PBE run on GaBSb2 (R3m, no. 160) finished: formation energy from the elements = 0.3 eV atom⁻¹
PET-OMAD-S (machine-learned potential) run on GaV3Nb3Ge (R3, no. 146) finished: volume per atom = 15 Å³/atom
PBEsol run on TiSiC2 (Pmm2) (remark: doubtful: it includes the strain energy of another functional's geometry) finished: formation energy from the elements = 0.3 eV atom⁻¹
PET-OMat-S (machine-learned potential) run on InHf (Pm-3m, no. 221) finished: volume per atom = 22 Å³/atom